We ran HSE06 on substitutional carbon on the oxygen site (CO) in sapphire (Al2O3) and found that its r_min(C–O), charge state q = +6 is 1.16 Å, its displacement of C from the lattice site in charge state +6 is 2.13 Å, its r_min(C–O), charge state q = +5 is 1.24 Å and its displacement of C from the lattice site in charge state +5 is 1.68 Å.